First-principles data

formula	space group	case	method	remark	result	measured
BePd2	I4/mmm	-	PBEsol	-	density of states within about 0.2 eV of the Fermi energy 0.325 states/eV per atom; mean magnitude of the group velocity on the Fermi surface 8.051 10⁵ m/s; Voigt–Reuss–Hill shear modulus 76.34 GPa; Hill-averaged Young's modulus 202.5 GPa; C11 339.7 GPa; C12 104.2 GPa	-
AgTi	P4/nmm	at the lattice parameters of TiCd	PBEsol	-	density of states within about 0.2 eV of the Fermi energy 0.824 states/eV per atom; ħω_p (directional average) 4.151 eV; bare in-plane plasma frequency ω_p,ab 4.496 eV; free-carrier plasma energy in the c direction 3.357 eV; orientation-averaged ρλ product 13.41 10⁻¹⁶ Ω m²; ab-plane ρ × λ 12.51 10⁻¹⁶ Ω m²	-
BY2	R-3m	at the lattice parameters of Y2C	PBE	-	density of states within about 0.2 eV of the Fermi energy 1.708 states/eV per atom; mean magnitude of the group velocity on the Fermi surface 1.944 10⁵ m/s	-
Hf2Pd	I4/mmm	-	PBEsol	-	density of states within about 0.2 eV of the Fermi energy 0.599 states/eV per atom; mean magnitude of the group velocity on the Fermi surface 4.867 10⁵ m/s; ħω_p (directional average) 4.721 eV; bare in-plane plasma frequency ω_p,ab 4.774 eV; free-carrier plasma energy in the c direction 4.613 eV; orientation-averaged ρλ product 12.18 10⁻¹⁶ Ω m²	-
Tl	P63/mmc	-	PBEsol	-	density of states within about 0.2 eV of the Fermi energy 0.423 states/eV per atom; mean magnitude of the group velocity on the Fermi surface 11.37 10⁵ m/s; Voigt–Reuss–Hill shear modulus 6.39 GPa; Hill-averaged Young's modulus 18.09 GPa; C11 39.05 GPa; C12 33.62 GPa	shear modulus 2.8 GPa (hexagonal), Young's modulus 7.8 GPa, C11 40.8 GPa (single crystal, 300 K), C12 35.4 GPa (hexagonal, single crystal, 298 K, adiabatic)
rock-salt CNb	-	+2.4% [110] uniaxial strain, lateral dimensions fixed	r2SCAN	-	density of states within about 0.2 eV of the Fermi energy 0.367 states/eV per atom; mean magnitude of the group velocity on the Fermi surface 8.160 10⁵ m/s; ħω_p (directional average) 7.519 eV; orientation-averaged ρλ product 7.265 10⁻¹⁶ Ω m²; energy difference ΔE with respect to the unstrained lattice 11.37 meV per atom; uniaxial stress σ (positive in tension) 13.16 GPa	-
Heusler YAu2In	Fm-3m	-	SCAN	-	density of states within about 0.2 eV of the Fermi energy 0.392 states/eV per atom; mean magnitude of the group velocity on the Fermi surface 9.053 10⁵ m/s	-
CuPd	Pm-3m	at the lattice parameters of BePd	optB86b-vdW	doubtful	density of states within about 0.2 eV of the Fermi energy 0.632 states/eV per atom	-
CrB-type BNi	-	biaxial ε_∥ = +1%, (001) plane	rev-vdW-DF2	-	density of states within about 0.2 eV of the Fermi energy 0.303 states/eV per atom; mean magnitude of the group velocity on the Fermi surface 4.364 10⁵ m/s; energy difference ΔE with respect to the unstrained lattice 2.096 meV per atom; ⟨σ_∥⟩ (tension positive) 4.243 GPa	-
L12 Al3Lu	Pm-3m	-	PW91	-	density of states within about 0.2 eV of the Fermi energy 0.340 states/eV per atom; Voigt–Reuss–Hill shear modulus 61.19 GPa; Hill-averaged Young's modulus 145.8 GPa; C11 159.0 GPa; C12 38.66 GPa; C44 61.89 GPa	-
CdY	Pm-3m	-	PBEsol	-	density of states within about 0.2 eV of the Fermi energy 1.139 states/eV per atom; mean magnitude of the group velocity on the Fermi surface 3.072 10⁵ m/s; Voigt–Reuss–Hill shear modulus 29.11 GPa; Hill-averaged Young's modulus 75.84 GPa; C11 83.40 GPa; C12 54.46 GPa	-
silver subfluoride (Ag2F)	P-3m1	under uniaxial strain of +2% in the [1-100] direction	RPBE	-	density of states within about 0.2 eV of the Fermi energy 0.133 states/eV per atom; ħω_p (directional average) 4.388 eV; orientation-averaged ρλ product 25.11 10⁻¹⁶ Ω m²; energy difference ΔE with respect to the unstrained lattice 0.689 meV per atom; uniaxial stress σ (positive in tension) 0.755 GPa	-
AuCu3-type LuPt3	-	-	r2SCAN	-	density of states within about 0.2 eV of the Fermi energy 0.671 states/eV per atom; mean magnitude of the group velocity on the Fermi surface 4.153 10⁵ m/s	-
LaPt5	P6/mmm	-	PBEsol	-	density of states within about 0.2 eV of the Fermi energy 0.717 states/eV per atom; ħω_p (directional average) 4.929 eV; bare in-plane plasma frequency ω_p,ab 4.231 eV; free-carrier plasma energy in the c direction 6.089 eV; orientation-averaged ρλ product 10.68 10⁻¹⁶ Ω m²; ab-plane ρ × λ 14.10 10⁻¹⁶ Ω m²	-
B2 AuZn	Pm-3m	-	LDA	-	density of states within about 0.2 eV of the Fermi energy 0.233 states/eV per atom; mean magnitude of the group velocity on the Fermi surface 15.28 10⁵ m/s	-
beta-tin Si	I41/amd	-	vdW-DF-cx	-	density of states within about 0.2 eV of the Fermi energy 0.359 states/eV per atom; mean magnitude of the group velocity on the Fermi surface 12.59 10⁵ m/s; ΔE vs. the cubic diamond phase 219.0 meV per atom	-